Calculations on Li2BeTiO4 in #82 with r²SCAN yield an energy above hull of 80 meV/atom, a cohesive energy of 5.69 eV/atom and a density of 2.88 g/cm³.

With r²SCAN, we obtain for ordered Hf1.5Ti0.5CAs in #156 a plasma frequency of 4.23 eV, a rms Fermi velocity of 4.37 ×10⁵ m/s, a resistivity times mean free path of 12.7 ×10⁻¹⁶ Ω m², a lowest plasma frequency of 2.25 eV, a highest plasma frequency of 4.93 eV and a resistivity times mean free path along best axis of 9.48 ×10⁻¹⁶ Ω m².

Calculations on WMo3Te2Se4S2 in P3m1 with r2SCAN+rVV10 yield an absorption of a small sphere in water (400 to 700 nm) of 6.1 μm²/μm³ and an absorption of a small sphere in water (700 to 1350 nm) of 0.74 μm²/μm³.

Calculations on KCeCr2O8 in #164 with r2SCAN+U yield a mean Bader basin volume (K) of 20.4 Å³, a mean Bader basin volume (Ce) of 19.2 Å³, a mean Bader basin volume (Cr) of 7.3 Å³ and a mean Bader basin volume (O) of 19.1 Å³.

With r2SCAN+rVV10, we obtain for Ca2AuSb in #38 a nearest neighbours (Au–Sb) of 2.97 Å and a nearest neighbours (Ca–Au) of 3.06 Å.

Calculations on Pd3Zn7 in C2/m with r²SCAN yield an interband ε2 (3 eV) of 9.1 and an interband ε2 (5 eV) of 6.5.

With r²SCAN, we obtain for NaCa5O6 in #12 a magnetisation of 0.070 T and a spin polarisation at Fermi level of -91 %.

With r²SCAN, we obtain for ScMg2Pd in Cmcm a shear modulus of 23.9 GPa, a Young's modulus of 64.4 GPa, a Poisson ratio of 0.34, a density of 4.12 g/cm³, a hydrostatic bulk modulus of 68.9 GPa and a universal anisotropy index of 2.7.

Calculations on Er3ONS2 in #12 with r²SCAN yield a nearest neighbours (Er–N) of 2.13 Å, a nearest neighbours (Er–O) of 2.21 Å and a nearest neighbours (Er–S) of 2.70 Å.

With r²SCAN, we obtain for LuF3 in #164 an energy above hull of 65 meV/atom, a cohesive energy of 6.07 eV/atom and a density of 6.97 g/cm³. When LuF3 (Pnma) is measured, the density is 8.33 g/cm³.

With r2SCAN+rVV10, we obtain for TaOF3 in Cmcm a hole mass (along c) of 0.57 m_e, a hole mass (along b) of 3.0 m_e and a hole mass (along a) of 42 m_e.

Calculations on In11S16 in #115 with r²SCAN yield a nearest neighbours (In–S) of 2.48 Å.

Calculations on La3Rh7Au2 in #166 with r²SCAN yield a states at the Fermi level of 0.61 per eV per atom.

With r2SCAN+rVV10, we obtain for C9H7NaO7 in #2 an electron mass (at 3° from b) of 5.1 m_e, an electron mass (at 17° from the normal to the ab plane) of 30 m_e and an electron mass (at 23° from the normal to the bc plane) of 36 m_e.

With r²SCAN, we obtain for W4Mn in I4/m a states at the Fermi level of 0.87 per eV per atom.

Calculations on Ca3Y3Pd4 in #38 with r²SCAN yield a nearest neighbours (Pd–Pd) of 2.91 Å, a nearest neighbours (Y–Pd) of 2.99 Å and a nearest neighbours (Ca–Pd) of 3.02 Å.